Computed values

compound  symmetry  method  remark  excess enthalpy over a mechanical mixture of I4/m Tl2SeBr6 and I4/m In2SeBr6 [meV atom⁻¹]
TlInSeBr6  #82  PET-OMat-S (machine-learned potential)  doubtful: the cell and its end members may not have kept one structure  0.042